Relaxed structures from a DFT study of these cases:
- MoCl5 adsorbed on a full inhibitor layer of benzenethiol (bound by PhSH → C6H5S* + ½ H2; 2.0 per nm²) on bare Mo(110)
- the reaction MoCl5 → MoCl4* + Cl* at a full inhibitor layer of benzenethiol (bound by PhSH → C6H5S* + ½ H2; 2.0 per nm²) on bare Mo(110)
- MoCl5 adsorbed on a full inhibitor layer of benzenethiol (bound by PhSH → C6H5S* + ½ H2; 2.0 per nm²), less one molecule per cell, on bare Mo(110)
- the reaction MoCl5 → MoCl4* + Cl* at a full inhibitor layer of benzenethiol (bound by PhSH → C6H5S* + ½ H2; 2.0 per nm²), less one molecule per cell, on bare Mo(110)

They can include metastable forms and reference structures, such as a clean host or a free molecule. Learned potentials proposed many of the starting structures, and made any amorphous part.

A slab (C18Cl5H15Mo89S3, net moment 2 μB), relaxed in r2SCAN+rVV10 with the first 44 atoms held:
130
Lattice="12.9631 0 0 -6.1003 11.8623 0 0 0 27.5" pbc="T T F"
Mo 6.482 0 6
Mo 9.15 0.539 6
Mo 11.819 1.078 6
Mo 1.525 1.618 6
Mo 4.194 2.157 6
Mo 6.863 2.696 6
Mo 9.532 3.235 6
Mo -0.762 3.774 6
Mo 1.906 4.314 6
Mo 4.575 4.853 6
Mo 7.244 5.392 6
Mo -3.05 5.931 6
Mo -0.381 6.47 6
Mo 2.288 7.01 6
Mo 4.957 7.549 6
Mo 7.625 8.088 6
Mo -2.669 8.627 6
Mo 0 9.166 6
Mo 2.669 9.706 6
Mo 5.338 10.245 6
Mo -4.957 10.784 6
Mo -2.288 11.323 6
Mo 0 0 8.223
Mo 2.669 0.539 8.223
Mo 5.338 1.078 8.223
Mo 8.007 1.618 8.223
Mo 10.676 2.157 8.223
Mo 0.381 2.696 8.223
Mo 3.05 3.235 8.223
Mo 5.719 3.774 8.223
Mo 8.388 4.314 8.223
Mo -1.906 4.853 8.223
Mo 0.763 5.392 8.223
Mo 3.431 5.931 8.223
Mo 6.1 6.47 8.223
Mo 8.769 7.01 8.223
Mo -1.525 7.549 8.223
Mo 1.144 8.088 8.223
Mo 3.813 8.627 8.223
Mo 6.482 9.166 8.223
Mo -3.813 9.706 8.223
Mo -1.144 10.245 8.223
Mo 1.525 10.784 8.223
Mo 4.194 11.323 8.223
Mo 9.153 0.562 10.447
Mo 4.214 2.137 10.443
Mo 9.514 3.225 10.444
Mo -0.376 6.489 10.429
Mo 2.267 7.018 10.434
Mo -2.686 8.632 10.432
Mo 5.351 10.233 10.444
Mo -4.97 10.791 10.442
Mo 6.512 0.006 10.453
Mo 11.829 1.086 10.466
Mo 1.528 1.62 10.453
Mo 6.862 2.701 10.455
Mo -0.787 3.778 10.464
Mo 1.896 4.332 10.459
Mo 4.571 4.846 10.466
Mo 7.25 5.396 10.473
Mo -3.031 5.928 10.469
Mo 4.934 7.539 10.47
Mo 7.619 8.093 10.453
Mo -0.01 9.16 10.461
Mo 2.667 9.709 10.469
Mo -2.282 11.316 10.475
Mo 0.051 0.083 12.585
Mo 2.663 0.456 12.605
Mo 5.359 1.086 12.649
Mo 3.093 3.171 12.593
Mo 5.719 3.774 12.604
Mo 8.351 4.275 12.627
Mo -1.916 4.884 12.571
Mo 0.818 5.389 12.622
Mo 6.078 6.442 12.635
Mo 8.751 7.024 12.637
Mo 3.786 8.564 12.598
Mo 6.45 9.227 12.626
Mo -1.119 10.259 12.582
Mo 1.504 10.752 12.578
Mo 4.221 11.362 12.617
Mo 8.048 1.609 12.726
Mo 10.746 2.23 12.709
Mo 0.426 2.789 12.696
Mo -1.51 7.572 12.658
Mo 1.152 8.122 12.673
Mo -3.831 9.71 12.7
Mo 3.427 5.918 12.773
S 7.635 5.814 14.516
S 4.811 9.629 14.546
C 11.255 0.535 14.634
S 3.859 1.231 14.632
C -2.106 9.122 14.616
C 2.799 11.644 14.618
C 1.727 2.968 14.685
C 3.966 4.062 14.721
C 1.056 4.254 14.723
C 1.908 5.458 14.74
C -2.688 6.728 14.723
C 3.166 2.885 14.766
C 8.879 7.094 14.788
C -1.688 7.743 14.834
C 4.21 11.323 14.751
H 12.301 0.289 14.881
C 8.441 1.139 14.896
C 10.831 1.917 14.882
C 9.411 2.184 14.928
C 3.356 5.369 14.904
C 8.491 8.479 14.859
C -3.484 9.502 14.903
H -1.352 9.874 14.896
H 2.1 10.854 14.899
H 1.196 2.081 15.034
H 5.028 3.952 14.979
H -2.43 5.707 15.021
Cl 1.457 8.636 15.143
H 1.459 6.306 15.236
H 7.48 8.701 15.186
H 9.104 3.145 15.325
H 0.153 4.329 15.322
H -0.761 7.527 15.343
H 7.505 1.268 15.43
H 11.488 2.569 15.446
H -3.692 10.438 15.404
H 3.849 6.106 15.53
Cl -0.119 11.005 16.894
Mo 1.045 9.211 17.678
Cl 0.197 7.105 17.806
Cl 3.283 9.436 17.782
Cl 0.665 9.695 19.869

A slab (C18Cl5H15Mo89S3, net moment 2 μB), relaxed in r2SCAN+rVV10 with the first 44 atoms held:
130
Lattice="12.9631 0 0 -6.1003 11.8623 0 0 0 27.5" pbc="T T F"
Mo 6.482 0 6
Mo 9.15 0.539 6
Mo 11.819 1.078 6
Mo 1.525 1.618 6
Mo 4.194 2.157 6
Mo 6.863 2.696 6
Mo 9.532 3.235 6
Mo -0.762 3.774 6
Mo 1.906 4.314 6
Mo 4.575 4.853 6
Mo 7.244 5.392 6
Mo -3.05 5.931 6
Mo -0.381 6.47 6
Mo 2.288 7.01 6
Mo 4.957 7.549 6
Mo 7.625 8.088 6
Mo -2.669 8.627 6
Mo 0 9.166 6
Mo 2.669 9.706 6
Mo 5.338 10.245 6
Mo -4.957 10.784 6
Mo -2.288 11.323 6
Mo 0 0 8.223
Mo 2.669 0.539 8.223
Mo 5.338 1.078 8.223
Mo 8.007 1.618 8.223
Mo 10.676 2.157 8.223
Mo 0.381 2.696 8.223
Mo 3.05 3.235 8.223
Mo 5.719 3.774 8.223
Mo 8.388 4.314 8.223
Mo -1.906 4.853 8.223
Mo 0.763 5.392 8.223
Mo 3.431 5.931 8.223
Mo 6.1 6.47 8.223
Mo 8.769 7.01 8.223
Mo -1.525 7.549 8.223
Mo 1.144 8.088 8.223
Mo 3.813 8.627 8.223
Mo 6.482 9.166 8.223
Mo -3.813 9.706 8.223
Mo -1.144 10.245 8.223
Mo 1.525 10.784 8.223
Mo 4.194 11.323 8.223
Mo 6.52 0.019 10.446
Mo 11.807 1.056 10.448
Mo 4.205 2.14 10.426
Mo 6.852 2.722 10.446
Mo 1.9 4.327 10.436
Mo 4.57 4.846 10.449
Mo -0.375 6.467 10.43
Mo 2.26 6.996 10.428
Mo 7.643 8.095 10.431
Mo -2.662 8.623 10.422
Mo -4.961 10.773 10.429
Mo 9.165 0.554 10.491
Mo 1.508 1.608 10.459
Mo 9.503 3.228 10.474
Mo -0.778 3.775 10.486
Mo 7.253 5.41 10.458
Mo -3.029 5.917 10.471
Mo 4.941 7.555 10.456
Mo 0.01 9.166 10.472
Mo 2.673 9.725 10.483
Mo 5.349 10.251 10.481
Mo -2.274 11.319 10.459
Mo 2.641 0.501 12.581
Mo 0.367 2.673 12.582
Mo 3.061 3.245 12.611
Mo 5.696 3.828 12.557
Mo -1.894 4.869 12.603
Mo 6.11 6.46 12.599
Mo 8.799 7.013 12.613
Mo 1.113 8.073 12.616
Mo 3.771 8.568 12.562
Mo 6.501 9.217 12.622
Mo -1.134 10.278 12.564
Mo 0.078 0.036 12.682
Mo 5.291 1.115 12.65
Mo 7.853 1.633 12.71
Mo 10.727 2.176 12.696
Mo 8.373 4.271 12.724
Mo 0.823 5.372 12.701
Mo 3.48 5.96 12.713
Mo -1.508 7.539 12.668
Mo -3.799 9.717 12.663
Mo 1.505 10.78 12.672
Mo 4.248 11.37 12.733
S 4.888 9.568 14.406
S 7.618 5.996 14.538
C 8.802 0.467 14.64
S 3.671 1.489 14.577
C 1.631 3.461 14.618
C -2.118 9.266 14.612
C 10.251 0.774 14.652
C 3.976 4.265 14.677
Cl 1.271 9.296 14.745
C 8.235 2.87 14.766
C 3.052 3.176 14.758
C 9.661 3.198 14.824
C -2.702 6.886 14.802
C 8.869 7.259 14.768
C 8.476 8.646 14.819
C 7.832 1.487 14.897
C 10.633 2.162 14.881
H 0.965 2.641 14.909
H 5.023 4.047 14.922
C 1.148 4.813 14.893
C 3.521 5.632 14.892
C 2.099 5.871 14.942
C -1.695 7.892 14.858
C -3.49 9.65 14.882
H -1.373 10.032 14.876
H 2.409 11.346 14.994
Cl 0.288 0.28 15.132
H -2.444 5.892 15.15
H 7.48 8.879 15.182
H 7.562 3.565 15.25
H 9.929 4.132 15.306
H 1.787 6.824 15.346
H -3.72 10.602 15.342
H 6.922 1.24 15.429
H 11.571 2.37 15.377
H 0.214 4.927 15.433
H 4.178 6.336 15.391
H -0.77 7.697 15.384
Mo 4.993 11.322 16.243
Cl 6.503 9.843 17.269
Cl 3.13 10.481 17.321
Cl 11.253 1.18 17.791

A slab (C18Cl5H15Mo89S3, net moment 2 μB), relaxed in r2SCAN+rVV10 with the first 44 atoms held:
130
Lattice="12.9631 0 0 -6.1003 11.8623 0 0 0 27.5" pbc="T T F"
Mo 6.482 0 6
Mo 9.15 0.539 6
Mo 11.819 1.078 6
Mo 1.525 1.618 6
Mo 4.194 2.157 6
Mo 6.863 2.696 6
Mo 9.532 3.235 6
Mo -0.762 3.774 6
Mo 1.906 4.314 6
Mo 4.575 4.853 6
Mo 7.244 5.392 6
Mo -3.05 5.931 6
Mo -0.381 6.47 6
Mo 2.288 7.01 6
Mo 4.957 7.549 6
Mo 7.625 8.088 6
Mo -2.669 8.627 6
Mo 0 9.166 6
Mo 2.669 9.706 6
Mo 5.338 10.245 6
Mo -4.957 10.784 6
Mo -2.288 11.323 6
Mo 0 0 8.223
Mo 2.669 0.539 8.223
Mo 5.338 1.078 8.223
Mo 8.007 1.618 8.223
Mo 10.676 2.157 8.223
Mo 0.381 2.696 8.223
Mo 3.05 3.235 8.223
Mo 5.719 3.774 8.223
Mo 8.388 4.314 8.223
Mo -1.906 4.853 8.223
Mo 0.763 5.392 8.223
Mo 3.431 5.931 8.223
Mo 6.1 6.47 8.223
Mo 8.769 7.01 8.223
Mo -1.525 7.549 8.223
Mo 1.144 8.088 8.223
Mo 3.813 8.627 8.223
Mo 6.482 9.166 8.223
Mo -3.813 9.706 8.223
Mo -1.144 10.245 8.223
Mo 1.525 10.784 8.223
Mo 4.194 11.323 8.223
Mo 11.818 1.072 10.449
Mo 1.531 1.626 10.449
Mo 4.22 2.137 10.445
Mo 9.516 3.225 10.447
Mo 1.907 4.337 10.449
Mo -0.37 6.487 10.435
Mo 2.268 7.009 10.447
Mo -2.684 8.634 10.434
Mo 5.347 10.232 10.441
Mo -4.972 10.789 10.441
Mo 6.51 0.007 10.464
Mo 9.146 0.56 10.453
Mo 6.863 2.702 10.458
Mo -0.771 3.786 10.472
Mo 4.574 4.842 10.461
Mo 7.255 5.396 10.469
Mo -3.026 5.929 10.468
Mo 4.936 7.546 10.463
Mo 7.622 8.097 10.453
Mo -0.009 9.157 10.469
Mo 2.662 9.709 10.473
Mo -2.279 11.319 10.474
Mo 0.044 0.086 12.587
Mo 2.642 0.476 12.599
Mo 0.419 2.694 12.596
Mo 3.076 3.221 12.619
Mo 5.73 3.785 12.603
Mo 8.354 4.286 12.623
Mo -1.883 4.88 12.581
Mo 6.078 6.457 12.622
Mo 8.759 7.02 12.636
Mo 3.783 8.594 12.59
Mo 6.446 9.233 12.632
Mo -1.131 10.263 12.586
Mo 1.482 10.758 12.601
Mo 4.222 11.371 12.615
Mo 5.338 1.106 12.663
Mo 8.044 1.607 12.735
Mo 10.743 2.235 12.698
Mo 0.827 5.388 12.684
Mo 3.475 5.944 12.746
Mo -1.521 7.57 12.666
Mo 1.144 8.103 12.672
Mo -3.834 9.718 12.705
S 7.62 5.823 14.511
C 11.253 0.563 14.64
S 3.737 1.367 14.595
C 1.681 3.276 14.626
C -2.121 9.127 14.626
S 4.783 9.657 14.554
C 2.791 11.702 14.623
C 4 4.155 14.694
C -2.709 6.736 14.73
C 4.199 11.362 14.75
C 3.105 3.044 14.771
C 8.86 7.106 14.788
C -1.706 7.746 14.842
H 12.298 0.316 14.887
C 8.445 1.196 14.909
C 10.836 1.947 14.879
C 9.423 2.231 14.934
H 1.044 2.418 14.884
H 5.054 3.958 14.935
C 1.15 4.616 14.869
C 3.502 5.507 14.916
C 8.474 8.491 14.862
C -3.498 9.51 14.909
H -1.37 9.879 14.91
H 2.089 10.923 14.914
H -2.455 5.714 15.028
C 2.074 5.694 14.956
Cl 1.278 8.864 15.105
H 7.462 8.715 15.186
H 9.127 3.199 15.32
H 7.511 1.331 15.444
H 11.51 2.609 15.41
H 0.21 4.716 15.402
H 4.125 6.222 15.443
H 1.723 6.616 15.389
H -0.784 7.526 15.355
H -3.708 10.451 15.403
Cl -0.256 11.204 16.891
Mo 0.946 9.435 17.68
Cl 3.181 9.682 17.729
Cl 0.149 7.313 17.841
Cl 0.602 9.94 19.871

A slab (C18H15Mo88S3), relaxed in r2SCAN+rVV10 with the first 44 atoms held:
124
Lattice="12.9631 0 0 -6.1003 11.8623 0 0 0 22.5" pbc="T T F"
Mo 6.482 0 6
Mo 9.15 0.539 6
Mo 11.819 1.078 6
Mo 1.525 1.618 6
Mo 4.194 2.157 6
Mo 6.863 2.696 6
Mo 9.532 3.235 6
Mo -0.762 3.774 6
Mo 1.906 4.314 6
Mo 4.575 4.853 6
Mo 7.244 5.392 6
Mo -3.05 5.931 6
Mo -0.381 6.47 6
Mo 2.288 7.01 6
Mo 4.957 7.549 6
Mo 7.625 8.088 6
Mo -2.669 8.627 6
Mo 0 9.166 6
Mo 2.669 9.706 6
Mo 5.338 10.245 6
Mo -4.957 10.784 6
Mo -2.288 11.323 6
Mo 0 0 8.223
Mo 2.669 0.539 8.223
Mo 5.338 1.078 8.223
Mo 8.007 1.618 8.223
Mo 10.676 2.157 8.223
Mo 0.381 2.696 8.223
Mo 3.05 3.235 8.223
Mo 5.719 3.774 8.223
Mo 8.388 4.314 8.223
Mo -1.906 4.853 8.223
Mo 0.763 5.392 8.223
Mo 3.431 5.931 8.223
Mo 6.1 6.47 8.223
Mo 8.769 7.01 8.223
Mo -1.525 7.549 8.223
Mo 1.144 8.088 8.223
Mo 3.813 8.627 8.223
Mo 6.482 9.166 8.223
Mo -3.813 9.706 8.223
Mo -1.144 10.245 8.223
Mo 1.525 10.784 8.223
Mo 4.194 11.323 8.223
Mo 4.216 2.14 10.449
Mo 9.518 3.226 10.448
Mo 1.907 4.331 10.441
Mo -0.383 6.471 10.426
Mo 2.263 7.013 10.444
Mo -2.679 8.638 10.441
Mo 5.351 10.229 10.45
Mo -4.969 10.789 10.448
Mo 6.503 0.01 10.461
Mo 9.146 0.564 10.456
Mo 11.812 1.064 10.457
Mo 1.531 1.625 10.454
Mo 6.86 2.708 10.46
Mo -0.773 3.778 10.481
Mo 4.574 4.846 10.458
Mo 7.259 5.401 10.473
Mo -3.027 5.927 10.471
Mo 4.947 7.548 10.461
Mo 7.628 8.098 10.456
Mo -0.008 9.159 10.464
Mo 2.672 9.72 10.458
Mo -2.279 11.322 10.48
Mo 0.038 0.081 12.598
Mo 2.624 0.493 12.609
Mo 0.391 2.679 12.587
Mo 3.072 3.252 12.625
Mo 5.732 3.802 12.593
Mo 8.363 4.292 12.637
Mo -1.89 4.864 12.589
Mo 6.109 6.469 12.63
Mo 8.781 7.031 12.647
Mo 1.184 8.098 12.584
Mo 3.773 8.591 12.602
Mo 6.451 9.234 12.634
Mo -1.099 10.261 12.616
Mo 1.485 10.726 12.604
Mo 4.204 11.356 12.627
Mo 5.324 1.109 12.671
Mo 8.023 1.612 12.706
Mo 10.712 2.216 12.742
Mo 0.817 5.377 12.678
Mo 3.476 5.972 12.736
Mo -1.498 7.559 12.665
Mo -3.82 9.722 12.705
S 7.677 5.834 14.532
S 3.662 1.482 14.589
C 1.612 3.447 14.598
C -2.057 9.147 14.635
S 4.774 9.589 14.579
C 2.732 11.558 14.585
C 11.166 0.51 14.703
C 3.947 4.266 14.703
C -2.628 6.748 14.743
H 0.936 2.611 14.849
C 3.03 3.169 14.775
C 8.934 7.112 14.8
H 2.047 10.719 14.819
C 4.147 11.276 14.77
C 8.329 1.04 14.871
C 10.701 1.879 14.917
C 9.273 2.112 14.927
C 1.106 4.799 14.857
C 3.483 5.635 14.905
C 2.054 5.872 14.897
C -1.625 7.769 14.857
C 8.54 8.496 14.872
C -3.439 9.522 14.912
H -1.308 9.912 14.904
H 12.213 0.297 14.956
H 4.994 4.056 14.956
H -2.374 5.725 15.04
H 7.526 8.716 15.192
H 8.935 3.062 15.324
H 1.727 6.83 15.289
H 7.383 1.145 15.39
H 0.174 4.908 15.401
H 4.122 6.335 15.43
H -0.696 7.563 15.374
H -3.657 10.466 15.395
H 11.335 2.565 15.467

A slab (C18Cl5H15Mo89S3, net moment 1.9 μB), relaxed in r2SCAN+rVV10 with the first 44 atoms held:
130
Lattice="12.9631 0 0 -6.1003 11.8623 0 0 0 27.5" pbc="T T F"
Mo 6.482 0 6
Mo 9.15 0.539 6
Mo 11.819 1.078 6
Mo 1.525 1.618 6
Mo 4.194 2.157 6
Mo 6.863 2.696 6
Mo 9.532 3.235 6
Mo -0.762 3.774 6
Mo 1.906 4.314 6
Mo 4.575 4.853 6
Mo 7.244 5.392 6
Mo -3.05 5.931 6
Mo -0.381 6.47 6
Mo 2.288 7.01 6
Mo 4.957 7.549 6
Mo 7.625 8.088 6
Mo -2.669 8.627 6
Mo 0 9.166 6
Mo 2.669 9.706 6
Mo 5.338 10.245 6
Mo -4.957 10.784 6
Mo -2.288 11.323 6
Mo 0 0 8.223
Mo 2.669 0.539 8.223
Mo 5.338 1.078 8.223
Mo 8.007 1.618 8.223
Mo 10.676 2.157 8.223
Mo 0.381 2.696 8.223
Mo 3.05 3.235 8.223
Mo 5.719 3.774 8.223
Mo 8.388 4.314 8.223
Mo -1.906 4.853 8.223
Mo 0.763 5.392 8.223
Mo 3.431 5.931 8.223
Mo 6.1 6.47 8.223
Mo 8.769 7.01 8.223
Mo -1.525 7.549 8.223
Mo 1.144 8.088 8.223
Mo 3.813 8.627 8.223
Mo 6.482 9.166 8.223
Mo -3.813 9.706 8.223
Mo -1.144 10.245 8.223
Mo 1.525 10.784 8.223
Mo 4.194 11.323 8.223
Mo 9.155 0.554 10.427
Mo 4.209 2.139 10.447
Mo 9.513 3.223 10.427
Mo 1.909 4.337 10.417
Mo 4.561 4.846 10.42
Mo 2.284 7.025 10.432
Mo 4.938 7.542 10.425
Mo -2.676 8.618 10.434
Mo 5.354 10.234 10.436
Mo 11.829 1.049 10.468
Mo 1.522 1.627 10.465
Mo 6.836 2.68 10.47
Mo -0.779 3.767 10.472
Mo 7.242 5.39 10.461
Mo -3.029 5.924 10.455
Mo -0.378 6.495 10.451
Mo 7.617 8.1 10.453
Mo -0.006 9.172 10.488
Mo 2.68 9.691 10.461
Mo -4.958 10.8 10.461
Mo -2.277 11.333 10.514
Mo 0.403 11.856 10.499
Mo 6.468 9.139 12.543
Mo 8.053 1.659 12.647
Mo 0.366 2.75 12.602
Mo 3.03 3.231 12.602
Mo 5.69 3.742 12.604
Mo 8.352 4.257 12.618
Mo -1.915 4.868 12.579
Mo 0.757 5.416 12.582
Mo 3.504 5.935 12.632
Mo 6.084 6.409 12.566
Mo 8.753 6.991 12.646
Mo -1.197 10.216 12.631
Mo 1.546 10.81 12.617
Mo 4.119 11.321 12.617
Mo 2.67 0.562 12.683
Mo 10.757 2.224 12.673
Mo -1.555 7.567 12.703
Mo 1.165 8.068 12.729
Mo 3.812 8.614 12.657
Mo -3.793 9.685 12.688
Mo -6.041 11.852 12.668
Mo 5.244 1.128 12.867
S 7.515 5.786 14.482
Cl 0.041 11.212 14.504
C 10.589 0.42 14.644
S 1.609 3.75 14.58
C 2.036 5.497 14.623
S 5.542 10.83 14.567
C 8.26 8.436 14.739
C 9.163 0.201 14.769
C 8.892 2.667 14.752
C 3.418 5.842 14.827
C 0.99 6.489 14.756
C -2.845 6.761 14.764
C 8.713 7.074 14.788
C 3.755 7.236 14.786
C 2.722 8.251 14.791
C -2.371 9.176 14.754
Cl 1.316 0.678 14.935
C 8.329 1.364 14.891
C 11.179 1.731 14.868
Cl 5.61 2.85 14.928
C 10.329 2.86 14.861
C -1.884 7.815 14.89
C 1.34 7.873 14.934
C -3.767 9.492 14.896
H 7.216 8.61 15.001
Mo 3.316 2.073 15.149
H 8.279 3.473 15.137
H -2.56 5.761 15.086
H 0.038 6.149 15.14
H 4.734 7.504 15.166
H 2.996 9.217 15.198
H -1.734 9.942 15.173
H -0.795 1.805 15.291
H 10.708 3.78 15.294
H 4.081 5.136 15.308
H 2.727 11.166 15.273
H 7.396 1.265 15.422
H -4.049 10.403 15.401
H -1.026 7.653 15.525
H 0.684 8.531 15.489
Cl 4.105 0.309 16.536
Cl 3.178 3.334 17.213

A slab (C12Cl5H10Mo89S2), relaxed in r2SCAN+rVV10 with the first 44 atoms held:
118
Lattice="12.9631 0 0 -6.1003 11.8623 0 0 0 25" pbc="T T F"
Mo 6.482 0 6
Mo 9.15 0.539 6
Mo 11.819 1.078 6
Mo 1.525 1.618 6
Mo 4.194 2.157 6
Mo 6.863 2.696 6
Mo 9.532 3.235 6
Mo -0.762 3.774 6
Mo 1.906 4.314 6
Mo 4.575 4.853 6
Mo 7.244 5.392 6
Mo -3.05 5.931 6
Mo -0.381 6.47 6
Mo 2.288 7.01 6
Mo 4.957 7.549 6
Mo 7.625 8.088 6
Mo -2.669 8.627 6
Mo 0 9.166 6
Mo 2.669 9.706 6
Mo 5.338 10.245 6
Mo -4.957 10.784 6
Mo -2.288 11.323 6
Mo 0 0 8.223
Mo 2.669 0.539 8.223
Mo 5.338 1.078 8.223
Mo 8.007 1.618 8.223
Mo 10.676 2.157 8.223
Mo 0.381 2.696 8.223
Mo 3.05 3.235 8.223
Mo 5.719 3.774 8.223
Mo 8.388 4.314 8.223
Mo -1.906 4.853 8.223
Mo 0.763 5.392 8.223
Mo 3.431 5.931 8.223
Mo 6.1 6.47 8.223
Mo 8.769 7.01 8.223
Mo -1.525 7.549 8.223
Mo 1.144 8.088 8.223
Mo 3.813 8.627 8.223
Mo 6.482 9.166 8.223
Mo -3.813 9.706 8.223
Mo -1.144 10.245 8.223
Mo 1.525 10.784 8.223
Mo 4.194 11.323 8.223
Mo 6.489 0.019 10.442
Mo 4.193 2.136 10.446
Mo 6.843 2.699 10.447
Mo -3.037 5.94 10.45
Mo -0.385 6.473 10.435
Mo 2.265 7.015 10.448
Mo 4.946 7.533 10.427
Mo -2.664 8.632 10.439
Mo 5.355 10.228 10.438
Mo -4.954 10.791 10.418
Mo 9.145 0.533 10.463
Mo 11.813 1.065 10.481
Mo 1.526 1.612 10.458
Mo 9.523 3.219 10.466
Mo -0.759 3.784 10.49
Mo 1.894 4.323 10.458
Mo 4.571 4.846 10.456
Mo 7.264 5.403 10.458
Mo 7.626 8.106 10.465
Mo 0.004 9.162 10.476
Mo 2.685 9.719 10.458
Mo -2.268 11.336 10.481
Mo 5.707 3.832 12.548
Mo 6.508 9.148 12.546
Mo 0.017 0.046 12.631
Mo 2.578 0.505 12.607
Mo 3.049 3.255 12.626
Mo 8.335 4.325 12.622
Mo -1.844 4.859 12.598
Mo 6.104 6.493 12.632
Mo 8.805 7.019 12.64
Mo 1.128 8.059 12.568
Mo 3.823 8.626 12.593
Mo -1.096 10.276 12.605
Mo 1.537 10.783 12.628
Mo 4.265 11.288 12.642
Mo 5.328 1.066 12.727
Mo 7.969 1.678 12.68
Mo 10.545 2.102 12.687
Mo 0.315 2.708 12.662
Mo 0.863 5.41 12.716
Mo 3.486 5.995 12.701
Mo -1.508 7.538 12.697
Mo -3.792 9.733 12.672
S 7.656 5.877 14.526
S 3.584 1.483 14.596
Cl -1.451 3.332 14.562
C 4.053 4.243 14.637
C -2.161 9.259 14.636
Mo 9.231 0.577 14.671
C 1.683 3.533 14.694
Cl 2.852 9.956 14.676
C 3.08 3.2 14.775
C 8.868 7.192 14.797
C 8.437 8.574 14.774
Cl 6.853 1.245 14.927
H 5.093 3.985 14.885
C 1.244 4.91 14.905
C 3.653 5.634 14.87
C 2.245 5.931 14.927
C -2.694 6.861 14.859
C -1.71 7.894 14.899
C -3.553 9.615 14.878
H -1.431 10.043 14.904
Cl 5.645 11.679 14.869
H 1.008 2.735 15.008
H 7.407 8.78 15.074
H -2.435 5.864 15.199
H 1.966 6.907 15.312
H 0.319 5.084 15.443
H 4.346 6.3 15.371
H -0.777 7.726 15.423
H -3.806 10.551 15.358
Cl 9.554 1.714 16.685

A slab (C12Cl5H10Mo89S2, net moment 0.8 μB), relaxed in r2SCAN+rVV10 with the first 44 atoms held:
118
Lattice="12.9631 0 0 -6.1003 11.8623 0 0 0 25" pbc="T T F"
Mo 6.482 0 6
Mo 9.15 0.539 6
Mo 11.819 1.078 6
Mo 1.525 1.618 6
Mo 4.194 2.157 6
Mo 6.863 2.696 6
Mo 9.532 3.235 6
Mo -0.762 3.774 6
Mo 1.906 4.314 6
Mo 4.575 4.853 6
Mo 7.244 5.392 6
Mo -3.05 5.931 6
Mo -0.381 6.47 6
Mo 2.288 7.01 6
Mo 4.957 7.549 6
Mo 7.625 8.088 6
Mo -2.669 8.627 6
Mo 0 9.166 6
Mo 2.669 9.706 6
Mo 5.338 10.245 6
Mo -4.957 10.784 6
Mo -2.288 11.323 6
Mo 0 0 8.223
Mo 2.669 0.539 8.223
Mo 5.338 1.078 8.223
Mo 8.007 1.618 8.223
Mo 10.676 2.157 8.223
Mo 0.381 2.696 8.223
Mo 3.05 3.235 8.223
Mo 5.719 3.774 8.223
Mo 8.388 4.314 8.223
Mo -1.906 4.853 8.223
Mo 0.763 5.392 8.223
Mo 3.431 5.931 8.223
Mo 6.1 6.47 8.223
Mo 8.769 7.01 8.223
Mo -1.525 7.549 8.223
Mo 1.144 8.088 8.223
Mo 3.813 8.627 8.223
Mo 6.482 9.166 8.223
Mo -3.813 9.706 8.223
Mo -1.144 10.245 8.223
Mo 1.525 10.784 8.223
Mo 4.194 11.323 8.223
Mo 11.822 1.092 10.436
Mo 4.209 2.129 10.449
Mo 9.536 3.23 10.448
Mo 1.909 4.333 10.447
Mo 4.573 4.833 10.448
Mo -0.369 6.482 10.435
Mo -2.678 8.627 10.431
Mo 5.346 10.228 10.45
Mo -4.969 10.777 10.435
Mo 0.382 11.86 10.445
Mo 9.125 0.553 10.468
Mo 1.525 1.617 10.453
Mo 6.864 2.703 10.462
Mo -0.759 3.793 10.469
Mo 7.253 5.398 10.46
Mo -3.028 5.925 10.473
Mo 2.288 7.018 10.464
Mo 4.935 7.538 10.452
Mo 7.623 8.097 10.459
Mo 0.005 9.166 10.488
Mo 2.669 9.717 10.473
Mo -2.291 11.31 10.467
Mo 0.033 0.051 12.62
Mo 2.578 0.477 12.603
Mo 5.288 1.096 12.616
Mo 8.003 1.657 12.622
Mo 10.735 2.2 12.628
Mo 0.38 2.679 12.588
Mo 3.066 3.236 12.622
Mo 5.719 3.806 12.591
Mo 8.355 4.26 12.641
Mo -1.894 4.834 12.595
Mo 6.104 6.427 12.586
Mo 8.782 7.007 12.639
Mo 1.142 8.085 12.64
Mo 6.471 9.203 12.606
Mo -1.188 10.248 12.572
Mo 4.219 11.369 12.56
Mo 0.831 5.383 12.696
Mo 3.476 5.944 12.722
Mo -1.498 7.539 12.674
Mo 3.857 8.631 12.671
Mo -3.816 9.687 12.716
Mo 1.512 10.77 12.721
S 7.655 5.802 14.513
S 3.659 1.429 14.563
C 1.635 3.402 14.608
Cl 11.278 0.474 14.665
C 3.983 4.199 14.676
C -2.655 6.715 14.737
C -2.096 9.123 14.657
C 3.051 3.115 14.764
C 8.907 7.073 14.794
Mo 3.272 10.561 14.787
Cl 7.676 0.556 14.851
H 0.954 2.575 14.867
H 5.029 3.971 14.925
C 1.152 4.757 14.88
C 3.534 5.569 14.9
C -1.662 7.742 14.861
C 8.511 8.454 14.88
Cl 5.008 8.825 14.886
C -3.478 9.484 14.93
H -1.362 9.887 14.946
H -2.397 5.696 15.039
C 2.112 5.808 14.951
Cl 1.253 9.183 14.953
H 7.506 8.669 15.219
H 0.215 4.874 15.412
H 4.186 6.254 15.428
H 1.799 6.753 15.369
H -0.748 7.535 15.401
H -3.712 10.427 15.408
Cl 3.436 10.797 17.166
